Relaxed structures from a DFT study of the aqueous cleavage of the Ga-N bond of GaCl2(H2O)-NHGa(OH)2(H2O) (a cluster model of GaN) by F⁻; 3 further explicit waters

They can include metastable forms and fragments. Learned potentials proposed many of the starting structures.

The reactants' complex (2 Cl, 1 F, 2 Ga, 13 H, 1 N and 7 O atoms, charge -1, singlet), relaxed in B3LYP-D4 in a continuum of water:
26
pbc="F F F"
O -2.809 0.63 -1.896
Ga -1.512 0.76 -0.602
O -1.845 2.097 0.614
O -1.511 -0.851 0.466
N 0.288 0.743 -1.394
Ga 0.858 -0.956 -2.175
O 0.311 -2.198 -0.902
Cl -0.178 -1.268 -4.114
Cl 3.056 -1.003 -2.453
F -0.555 -0.748 2.699
O 1.679 -1.595 1.47
O 2.146 1.111 0.872
O 0.053 1.837 2.576
H -2.511 0.105 -2.655
H -1.99 2.954 0.186
H -0.934 -1.528 0.007
H -1.131 -0.779 1.449
H 0.971 0.983 -0.649
H 0.356 1.484 -2.1
H 0.273 -3.114 -1.218
H 0.898 -1.334 2.015
H 1.277 -1.902 0.627
H 2.11 0.142 1.051
H 1.468 1.474 1.489
H -0.147 0.882 2.744
H -0.62 2.073 1.893

The products' complex (2 Cl, 1 F, 2 Ga, 13 H, 1 N and 7 O atoms, charge -1, singlet), relaxed in B3LYP-D4 in a continuum of water:
26
pbc="F F F"
O -1.702 0.027 -0.929
Ga -0.869 1.441 -0.069
O -1.908 1.927 1.388
O -0.384 2.797 -1.236
N 0.906 0.825 0.587
Ga -0.032 -2.913 0.605
O -0.034 -2.103 -1.034
Cl -1.992 -3.766 1.189
Cl 1.587 -4.413 0.7
F 0.343 -1.665 1.924
O 1.608 1.811 -2.889
O 2.136 -0.673 -1.651
O -1.699 -0.188 3.159
H -2.504 -0.251 -0.462
H -1.602 2.753 1.792
H -1.139 3.13 -1.743
H 0.797 0.046 1.252
H 1.42 1.576 1.056
H 1.383 -1.295 -1.439
H -1.785 0.591 2.558
H 1.822 0.944 -2.488
H 0.887 2.176 -2.321
H -1.006 -0.736 2.745
H 2.952 -1.162 -1.473
H 1.492 0.467 -0.186
H -0.678 -1.344 -1.033

An intermediate (2 Cl, 1 F, 2 Ga, 13 H, 1 N and 7 O atoms, charge -1, singlet), relaxed in B3LYP-D4 in a continuum of water:
26
pbc="F F F"
O -0.052 -0.191 -3.214
Ga 0.154 -0.543 -1.413
O -0.37 -2.256 -0.909
O 1.874 -0.291 -0.726
N -0.936 0.849 -0.532
Ga -2.759 0.442 -0.015
O 2.393 2.335 -0.326
Cl -3.985 2.267 0.184
Cl -3.681 -1.01 -1.4
F -2.701 -0.338 1.643
O 1.58 -0.707 1.994
O 0.613 1.905 1.813
O -0.717 -2.256 1.777
H 0.338 -0.886 -3.763
H -1.195 -2.523 -1.341
H 1.786 -0.62 1.032
H 2.542 -0.82 -1.187
H -0.963 1.654 -1.168
H 3.322 2.442 -0.073
H 2.289 1.367 -0.525
H 1.262 2.212 1.142
H 0.775 -1.278 2.006
H -0.443 1.188 0.315
H 0.928 0.995 2.024
H -0.607 -2.328 0.792
H -1.446 -1.61 1.871

A reactant or product on its own (2 Cl, 2 Ga, 7 H, 1 N and 4 O atoms, singlet), relaxed in B3LYP-D4 in a continuum of water:
16
pbc="F F F"
O -0.806 2.817 0.731
Ga -0.28 1.371 -0.249
O -0.263 1.582 -2.064
O 1.573 0.936 0.286
N -1.221 -0.248 0.352
Ga -0.305 -1.973 0.116
O 1.441 -1.564 0.618
Cl -1.197 -3.506 1.437
Cl -0.451 -2.572 -2.01
H -0.575 3.653 0.298
H -0.007 0.766 -2.522
H -2.13 -0.288 -0.125
H 1.878 1.396 1.087
H -1.442 -0.135 1.349
H 2.116 -2.152 0.248
H 1.67 -0.081 0.448
